Within r²SCAN+rVV10, F₂INa₁₅O₁₈Sn₄ (P2, monoclinic) is found to have a shear modulus of 48 GPa and a Young's modulus of 118 GPa.

Within r²SCAN+rVV10, Al2Te5 (C2/m) is found to have a shear modulus of 13 GPa and a Young's modulus of 33 GPa.

Within r²SCAN, AlMn₅Ti₃ (Ama2, orthorhombic) is found to have a formation energy of -0.18 eV per atom.

Within r²SCAN+U, ZnWO3 (Fddd) is found to have a lead of the lowest order, collinear or not, over parallel spins of 224 meV per magnetic atom.

Within HSE06+D3, F₂Ni₆O₅ (R3̄m, rhombohedral) is found to have a largest atomic moment of 1.71 μB, a magnetisation of 0.00 T and a lead of parallel spins over the best other order of -92 meV per magnetic atom.

Within r²SCAN, AlBN2 (P21) is found to have a magnetic moment of 0.00 μB per atom.

Within r²SCAN, Mo₂O₅Zn (Cc, monoclinic) is found to have a magnetic moment of 0.00 μB per atom.

Sb₂Se₇V (C2/m, monoclinic) was studied in r²SCAN+rVV10 (remark: the magnetic order is undecided), where its largest atomic moment equals 1.66 μB, its magnetisation equals 0.00 T and its size of the spin polarisation at Fermi level equals 0.00 %.